Within HSE06, In on the Ga site neighboring Fe on the Ga site (InGa–FeGa) in wurtzite GaN in P6$_3$mc (charge 0, spin 5/2, about Cs symmetry, nucleus: Ga with 4 N at 1.94 to 1.96 Å, 3.19 Å from the atom with the most spin, mean of 2 alike) (remark: the isotropic part lacks core polarization) is found to have a ⁶⁹Ga A-tensor eigenvalue of least magnitude of 4.75 MHz, a ⁶⁹Ga A-tensor eigenvalue of intermediate magnitude of 5.56 MHz and a largest-magnitude principal value of the ⁶⁹Ga hyperfine tensor of 8.05 MHz.
Zn on the Ga site neighboring In on the Ga site (ZnGa–InGa) in beta-Ga$_2$O$_3$ (charge 0, spin 1/2, on the Ga site with 4 O at a mean 1.84 Å and the Ga site with 6 O at a mean 2.00 Å, about Cs symmetry, nucleus: Ga with 6 O at 1.88 to 2.10 Å, 4.35 Å from the atom with the most spin, mean of 2 alike) was studied in HSE06 (remark: the isotropic part lacks core polarization), where its ⁶⁹Ga A-tensor eigenvalue of least magnitude equals -3.10 MHz, its ⁶⁹Ga A-tensor eigenvalue of intermediate magnitude equals -3.90 MHz and its largest-magnitude principal value of the ⁶⁹Ga hyperfine tensor equals -4.11 MHz.